Calculated properties

lanthanum yttrium telluride (LaYTe2) [R-3m] by r²SCAN+rVV10 => reflectance at 450 nm 11 %, reflectance at 550 nm 22 %, reflectance at 633 nm 37 %, reflectance at 650 nm 39 %